Computed values

wurtzite InAs (space group P63mc)
functional: DFT-PBE
bulk modulus: 48 GPa
experiment: InAs (4-coordinated, F-43m): bulk modulus = 59.2 GPa